First-principles data

bare RuAl(110) following bromine adsorption, 12.0 × 10¹⁴ cm⁻² Br added, in-plane supercell area: 1.00 nm2 by r2SCAN+rVV10 (remark: a rebuilt layer, which a real surface needn't reach; from a provisional projection; r2SCAN+rVV10's magnetism here may be an artefact) => mean ICOHP of the intact Al–Ru back bonds before modification, for surface Al bonded to 1 Br of the added atoms -1.89 eV, final-state average ICOHP of the unbroken back bonds to Ru of surface Al atoms having 1 added Br neighbors -1.78 eV
S-adsorbed Ru(0001) (θ = 1.3 S/nm², initially adsorbate-free surface), in-plane supercell area: 0.76 nm2 by r2SCAN+rVV10 (remark: from a provisional projection) => initial mean ICOHP of intact Ru–Ru backbonds, surface Ru later bonded to 1 added S -1.57 eV, mean ICOHP of the intact Ru–Ru back bonds after modification, for surface Ru bonded to 1 added S -1.41 eV